Simulation summary

NaNbS$_{6}$ in Cc | r2SCAN+rVV10 | net moment 0.00 μB per atom
TaW$_{7}$ in P4/mmm | DFT (r2SCAN) | net moment 0.00 μB per atom
Nb$_{3}$C$_{2}$ in P$\bar{3}$m1 | r2SCAN+rVV10 | net moment 0.00 μB per atom
Zr$_{3}$Co$_{8}$Cu in R3m | DFT (r2SCAN) | net moment 0.80 μB per atom
KAg$_{2}$SbS$_{4}$ in I$\bar{4}$2m | DFT (r2SCAN) | net moment 0.00 μB per atom
Ag3PSe4 in Pmn21 | r2SCAN+rVV10 | net moment 0.00 μB per atom
Ag3Pb2Cl7 in Cm | r2SCAN+rVV10 | net moment 0.00 μB per atom
TaNb$_{3}$Te$_{8}$ in P2/m | vdW-DF3-opt2 | net moment 0.00 μB per atom
NiAuSb$_{4}$ in P2$_{1}$/c | DFT (r2SCAN) | net moment 0.00 μB per atom
GaVO$_{4}$ (gallium orthovanadate) in P2/c | DFT (r2SCAN) | net moment 0.00 μB per atom
Sm$_{3}$CuGeS$_{7}$ in P6$_{3}$ | DFT (r2SCAN) (remark: 4f moments left out) | net moment 0.00 μB per atom
Zr$_{5}$Sn$_{3}$Se in P6$_{3}$/mcm | DFT (r2SCAN) | net moment 0.00 μB per atom